With r²SCAN+rVV10//rev-vdW-DF2, we obtain for H atom transfer from adsorbed SiH2I2 to the Si-terminated TaSi2(10-12) surface, leaving SiHI2* (remark: not checked against measurements) a reaction energy (each species adsorbed separately) of -0.51 eV.

Calculations on the ligand-exchange pathway from B(CH3)3 + AlH3 to BH(CH3)2 + AlH2(CH3) in the gas phase with ωB97X-D3(BJ) yield a reaction entropy at 298 K and 1 bar of 33.2 J/(mol K) and a zero-point contribution to the reaction enthalpy of 2.9 kJ/mol.

Calculations on an Al atom (in Al2Cl5; bonded to 3 Cl, and to 3 Cu of the surface; one of 2 alike) of reacted Al2Cl6 (split into Al2Cl5 (on Cu) and Cl (on Cu)) on bare Cu(111) (coverage 1.14 per nm²) with RPBE ΔSCF on r²SCAN+rVV10 geometries (remark: its lab check passed, but had no case like this; its calibration, in a metal, may not carry over; other products may be lower) yield a core-level Al 2p3/2 binding energy (from the Fermi level, calibrated to one measured line) of 74.05 eV.

Calculations on R-stacked 2L-MoS2 halfway along the sliding coordinate connecting the AbA BcB and AbA CaC states (atomic planes listed from the bottom, A/B/C for anions and a/b/c for cations) with RPA@PBEsol on r²SCAN+rVV10 geometries (remark: not checked against measurements; sensitive to the layer spacing, which this method didn't relax) yield an energy relative to AbA BcB stacking of 13.30 meV per unit cell.

Calculations on Pt at the Al position in aluminum nitride (charge state -3, off-center Pt, free-carrier scattering neglected, defect concentration 1×10²⁰ cm⁻³) with r²SCAN + T-matrix and Boltzmann transport (remark: this method missed its lab check on dopants that give free carriers; the defect's scattering is probably a little low) yield a mean phonon-defect scattering rate (2 THz) of 490 ns⁻¹, a mean phonon-defect scattering rate (3 THz) of 330 ns⁻¹, a mean phonon-defect scattering rate (4 THz) of 65 ns⁻¹, a mean phonon-defect scattering rate (6 THz) of 170 ns⁻¹, a mean phonon-defect scattering rate (8 THz) of 210 ns⁻¹ and a mean phonon-defect scattering rate (12 THz) of 190 ns⁻¹.

With ωB97M-V//ωB97X-D3(BJ), we obtain for gaseous GeCl3(PMe3) (name: trichloro(trimethylphosphine)germanium) (remark: not checked against measurements) an adiabatic electron affinity (the anion is in loosely held pieces) of 3.30 eV.

With HSE06 on r²SCAN geometries, we obtain for an O vacancy (charge +1; the missing O was bonded to 1 In and 1 Ga; nearest metals Ga at 1.9 Å, In at 1.9 Å, Ga at 2.7 Å, Zn at 3.0 Å and Ga at 3.6 Å) in amorphous In-Ga-Zn oxide (In:Ga:Zn = 1:4:1) (remark: not checked against measurements; a learned potential made the glass; this form is never the stable one in HSE06) a standard deviation of the whole ESR pattern from In, Ga and H hyperfine splittings of 194.0 mT, a standard deviation of the whole ESR pattern from In, Ga and H hyperfine splittings (without the nucleus that adds most) of 50.8 mT and a participation ratio of the spin (as a share of a cell of about 170 atoms) of 0.041.

Calculations on the aqueous conversion of [MoO2(C3H5O3)(OH)(H2O)] (distorted octahedral, singlet, ligand bound by 1 alcohol O and 1 carboxyl O, protonated at carboxyl O) to [MoO(C3H4O3)(OH)2(H2O)] (octahedral, singlet, ligand bound by 1 alcohol O and 1 carboxyl O) (balanced by liquid water; ligand, in any protonation state: L-lactate) with ωB97M-V/SMD//B3LYP-D4 with no outer waters (remark: not checked against measurements) yield a standard Gibbs energy change at 25 °C of 13.1 kJ/mol.

With PBE0-D3(BJ), we obtain for the gas-phase reaction Te(SH)2 → Te(SH) + SH (remark: not checked against measurements) a bond dissociation enthalpy at 298 K of 221.0 kJ/mol and a reaction entropy at 298 K and 1 bar of 147 J/(mol K).

Calculations on a Ga atom (bonded to 5 O; to 4 O without the defect; 3.70 Å from the defect) at an O vacancy holding one H (charge +1; as H on metal; the missing O was bonded to 3 Ga; nearest metals Ga at 1.8 Å, Ga at 2.0 Å, Ga at 2.3 Å, Ga at 3.3 Å and Zn at 3.4 Å) in amorphous oxide of Ga and Zn in the atomic ratio 2:1 with r²SCAN (remark: not checked against measurements; a learned potential made the glass; without the cell's charged background, about 0.2 eV higher per unit of positive charge; with the core hole its sign may differ) yield an initial-state Ga 1s binding-energy shift (relative to its element's mean in the defect-free film) of -0.05 eV and an initial-state Ga 1s binding-energy shift (relative to the same atom without the defect) of 0.12 eV.

Calculations on Ti(CH3C(CH2)CH3)I3 adsorbed on Al-terminated γ-TiAl(110) with rev-vdW-DF2 (remark: this method missed its lab check; some starts fell apart, so it may be short-lived) yield a formation energy (against Ti(s), CH4(g), HI(g) and H2(g)) of -2.44 eV.

Calculations on an O atom (in OH; bonded to H, and to Ti of the surface; one of 2 alike) of reacted H2O2 (split into 2 × OH (on Ti)) on TiN(111) slab capped by a complete O plane in place of the next N plane, with one O–H bond per three capping O atoms (areal coverage of 1.08 per square nanometer) with RPBE ΔSCF on r²SCAN+rVV10 geometries (remark: its lab check passed, but had no case like this; an idealized termination; other products may be lower) yield a core-level O 1s binding energy (from the Fermi level, calibrated to one measured line) of 531.65 eV.

Calculations on interstitial H in beta-Si3N4 (P63/m) (charge -1, no free-carrier scattering, averaged over directions) with HSE06 (partly with r²SCAN force constants) + T-matrix and Boltzmann transport (remark: the same calculation in r2SCAN missed its lab check on dopants that give free carriers; the defect's scattering is probably a little low; this method makes the pure crystal's conductivity far too high; a defect's relative effect may be much too large) yield a threshold defect concentration (lowering the lattice thermal conductivity at 300 K by 10%) of 1.9e+19 cm⁻³ and a threshold defect concentration (lowering the lattice thermal conductivity at 300 K by 50%) of 2.9e+20 cm⁻³.

Calculations on the initial uptake of MoO2Cl2 after the inhibitor acetylacetone (enol) (100 Pa; a full layer wherever it stays) on bare (100) face of TiN vs. amorphous HfO2 with 6.7 OH per nm² (precursor pressure of 10 Pa) with transition-state theory on r²SCAN+rVV10 (no better than guessing on published processes) (remark: this method missed its lab check on sticking probabilities; first steps on ideal surfaces, not a film's selectivity; one patch of a glass that a learned potential made; this approach missed its lab check on selectivity; uptake on HfO2 is rough) yield a log10 of the uptake rate on TiN(100) over that on HfO2 (250 °C) of -2.0.

With ωB97M-V/C-PCM//B3LYP-D4, we obtain for the splitting of the silicon–chlorine bond of Si(SiH3)3–Cl (a cluster mimicking silicon etched with a halogen) by solvent water with assistance from NH3 (3 additional explicit H₂O, etchant at 1 mol L⁻¹, associative reaction path) (remark: this method missed its lab check; no saddle was found, so a constrained structure stands in for it) a Gibbs energy of the first transition state relative to the separated reactants (Si-O forms, 25 °C) of 34.0 kJ/mol.

Calculations on a defect pair of C at the O position and C at the O position in monoclinic zirconium dioxide (charge +4, at a 3-fold site of O, C1 symmetry, local vibrational mode: the 3rd highest of 3) with PBEsol at r²SCAN's lattice (remark: its lab check passed, but had no case like this) yield a harmonic wavenumber of 936 cm-1.

Calculations on an O atom (bonded to 3 In and 1 Zn at 2.00 to 2.20 Å) in amorphous In-Ga-Zn oxide (In:Ga:Zn = 3:1:2) (defect-free, quenched sample 2) with HSE06 on r²SCAN geometries (remark: such values missed their lab check; a learned potential made the glass) yield a quadrupole coupling C_Q of ¹⁷O of 0.54 MHz.

With GGA-PBEsol, we obtain for a cluster of 4 Au atoms on the bare ZrN(100) surface (putative global minimum, unreacted with the surface) (remark: the same calculation in r2SCAN+rVV10 missed its lab check) a binding energy per atom against isolated adatoms (positive if bound) of 0.08 eV, an energy to detach one atom as an isolated adatom of 0.20 eV, an energy per atom relative to the bulk metal of 0.42 eV, a binding energy per atom against free atoms (positive if bound) of 3.32 eV and an energy to split into adsorbed clusters of 2 and 2 atoms of 0.19 eV.

Calculations on a Xe atom (bonded to Ru of the surface) of reacted XeF2 (split into Xe (on Ru), F (on Al) and F (on Al and Ru)) on clean RuAl(110) (areal coverage of 1.00 per square nanometer) with r²SCAN ΔSCF on r²SCAN+rVV10 geometries (remark: not checked against measurements; other products may be lower) yield a core-level Xe 3d5/2 binding-energy shift (relative to Xe bonded to 2 F in gaseous XeF2, after adding the adsorbate-free surface's work function) of -4.66 eV, an initial-state part of the Xe 3d5/2 shift (relative to Xe bonded to 2 F in gaseous XeF2, after adding the adsorbate-free surface's work function) of -2.18 eV and a final-state (screening) part of the Xe 3d5/2 shift (relative to Xe bonded to 2 F in gaseous XeF2, after adding the adsorbate-free surface's work function) of -2.48 eV.

With r²SCAN+rVV10, we obtain for the etch step *Co + *I → CoI(g) (the Co is an adatom, and takes I from the terrace) on Co(0001) whose terrace holds 1.2 I atoms per nm² (0.84 nm² supercell) (remark: the open-shell product is less sure) a zero-point correction to the reaction energy (to the separated products) of -0.03 eV.

With r²SCAN, we obtain for an H atom (of a hydroxyl; nearest O at 0.982 and 1.90 Å; its O has Ga at 1.90 Å (which has 4 O), In at 2.32 Å (6 O)) at interstitial H (charge -1; as a hydroxyl; nearest metals Ga at 2.4 Å, Zn at 2.6 Å, In at 2.8 Å, Ga at 3.1 Å and Zn at 3.3 Å) in amorphous-phase InGaZnO4 (remark: such values missed their lab check, which had only other elements; a learned potential made the glass; metals trap two of the electrons, and in HSE06 such forms are almost never as stable as charge +1; includes a lasting rearrangement of the glass) a quadrupole coupling C_Q of ²H of 0.242 MHz and a field-gradient asymmetry η of 0.10.

Calculations on B on Si's site next to N on Si's site in diamond cubic Si (Fd-3m) (charge -1, spin 1/2, about C3v symmetry, nucleus: Si with 4 Si at 2.35 to 2.36 Å, 3.42 Å from the atom with the most spin, mean of 3 alike) with PBEsol on HSE06 geometries (remark: sensitive to the k-mesh) yield a net spin on the atom (in its Voronoi cell) of 0.025 electrons.

Calculations on gaseous RuH2F (name: fluorodihydridoruthenium) with ωB97M-V//ωB97X-D3(BJ) (remark: a species has a lower, rearranged form) yield a change in the cation's energy on relaxing from the neutral's geometry (the cation is rearranged) of -1.03 eV and a change in the anion's energy on relaxing from the neutral's geometry of -0.65 eV.

With B3LYP-D4/C-PCM with 12 explicit outer waters, we obtain for the aqueous [Fe(NH3)2(OH)(H2O)3]²⁺ ion (high-spin octahedral, S = 5/2) a mean bond length from Fe to ammonia of 2.148 Å, a mean bond length from Fe to hydroxide of 1.870 Å, a mean bond length from Fe to water of 2.133 Å, a number of hydrogen bonds donated to the outer waters of 10 and a number of hydrogen bonds accepted from the outer waters of 4.

Calculations on gaseous Ti(SiH3)Cl3 (name: trichloro(silyl)titanium) with ωB97M-V//ωB97X-D3(BJ) yield a change in the cation's energy on relaxing from the neutral's geometry (the cation is rearranged) of -2.19 eV and a change in the anion's energy on relaxing from the neutral's geometry of -0.57 eV.

With transition-state theory on optB88-vdW//r²SCAN+rVV10, we obtain for the reaction O-H* + MoCl5 → O-MoCl4* + HCl on α-cristobalite SiO2(101) slab terminated by single silanols at a coverage of 4.9 nm⁻² (A = 1.63 nm², P = 10 Pa) (remark: not checked against measurements) a Arrhenius activation energy of desorption of the gaseous product (250 °C) of 0.40 eV and a log10 of the rate constant of desorption of the gaseous product in s⁻¹ (250 °C) of 12.9.

With HSE06 on r²SCAN+rVV10 geometries, we obtain for polar orthorhombic (Pca21) ZrO2 with Y on 6.25% of the cation sites and F on 3.12% of the anion sites (stress-free, one quasi-random Zr30Y2O62F2 cell, uniform polarization reversal with oxygen crossing the cation planes, through Pbcm) (remark: not checked against measurements) a switching barrier of 158.0 meV per formula unit.

Calculations on B on Be's site next to a vacancy of Be in wurtzite BeO (P63mc) (charge +1, C1 symmetry) with r²SCAN yield a bond length B-O (the shortest at the defect) of 1.425 Å and a net spin moment of 2 μB.

Calculations on the cyclo[BBB](ad) → BBB(ad) isomerization at the Mo(321) surface with RPBE//rev-vdW-DF2 (remark: not checked against measurements) yield a reaction energy (each species adsorbed separately) of -0.27 eV.

Calculations on the reaction OH(surface) + HCl(g) → Cl(surface) + H2O(g) on hydroxylated bixbyite In2O3(111), with 3.4 bridging OH per nm², after replacing 3.4 OH per nm² by Cl (1.78 nm² cell) with RPBE//r²SCAN+rVV10 (remark: not checked against measurements) yield a mean reaction energy (from zero up to this coverage) of -0.58 eV and a mean reaction energy (from 2.3 per nm² up to this coverage) of -0.25 eV.

With HSE, we obtain for Zr5Sn3S (P63/mcm) (crystal structure from r2SCAN) a ballistic conductance per area (across the (0001) plane) of 0.322 ×10¹⁵ S/m², a ballistic conductance per area (across the (10-10) plane) of 0.183 ×10¹⁵ S/m², a ballistic conductance per area (across the (11-20) plane) of 0.189 ×10¹⁵ S/m² and a ballistic conductance per area (across the (10-11) plane) of 0.286 ×10¹⁵ S/m².

Calculations on wurtzite AlN with 8.33% Mg and 8.33% Ti on the cation sublattice ((0001) film, in-plane biaxial strain +1%, a single quasi-random Al40Mg4Ti4N48 configuration) with GGA-PBEsol (remark: the same calculation in HSE06 missed its lab check) yield a computed band gap (counting any defect levels) of 1.92 eV.